Calculations on Y₂CoGe in Amm2 with r2SCAN yield an average QTAIM atomic volume of Y of 17.2 Å^3, an average QTAIM atomic volume of Co of 25.4 Å^3 and an average QTAIM atomic volume of Ge of 28.6 Å^3. With r2SCAN, we obtain for Ti₂Si in Pnma an average QTAIM atomic volume of Ti of 11.8 Å^3 and an average QTAIM atomic volume of Si of 22.0 Å^3. With r2SCAN, we obtain for Zr₈C₃N₃S₂ in P-3m1 an average QTAIM atomic volume of Zr of 12.2 Å^3, an average QTAIM atomic volume of C of 14.6 Å^3, an average QTAIM atomic volume of N of 13.0 Å^3 and an average QTAIM atomic volume of S of 20.9 Å^3. With r2SCAN, we obtain for Y₃ZnIn₂ in P-3m1 an average QTAIM atomic volume of Y of 18.3 Å^3, an average QTAIM atomic volume of Zn of 27.4 Å^3 and an average QTAIM atomic volume of In of 34.8 Å^3. With r2SCAN, we obtain for Sr₂NiPdAl₄ in Amm2 an average QTAIM atomic volume of Sr of 20.5 Å^3, an average QTAIM atomic volume of Ni of 29.0 Å^3, an average QTAIM atomic volume of Pd of 33.5 Å^3 and an average QTAIM atomic volume of Al of 17.5 Å^3. With r2SCAN+rVV10, we obtain for Y3ZnS in Pnma an average QTAIM atomic volume of Y of 20.2 Å^3, an average QTAIM atomic volume of Zn of 36.7 Å^3 and an average QTAIM atomic volume of S of 26.7 Å^3. With r2SCAN, we obtain for LaPt₂Si₂ in P4/nmm an average QTAIM atomic volume of La of 20.0 Å^3, an average QTAIM atomic volume of Pt of 23.1 Å^3 and an average QTAIM atomic volume of Si of 12.6 Å^3. Calculations on SrRh₂Zn₂ in I4/mmm with r2SCAN yield an average QTAIM atomic volume of Sr of 18.0 Å^3, an average QTAIM atomic volume of Rh of 23.1 Å^3 and an average QTAIM atomic volume of Zn of 15.2 Å^3.